Computed values

crystal & symmetry & system & theory & remark & result & experimental value \\
\hline
CrSi & P4/nmm & (110) surface, 10.6 Å film & r2SCAN & - & work function φ 4.64 eV & CrSi (P213): work function 3.47 eV (298 K) \\
orthorhombic InGa5P6 & No. 25 & neutral antisite P on the Ga sublattice (PGa) (site 3 of 3), 24-atom supercell, referenced to the pure elements & TM & doubtful: it includes the strain energy of another functional's geometry & defect formation energy 2.82 eV & - \\
BaZnTiSe4 & P4/nbm & (101) surface, 9.6 Å film & LDA & - & calculated band-gap energy 1.37 eV & - \\
cubic Rb2NbCl6 & No. 225 & Cl-site I (ICl), 1/24 substitution & rVV10 & - & mean density of states in a window of roughly ±0.4 eV centred on E_F 0.795 states/eV per atom & - \\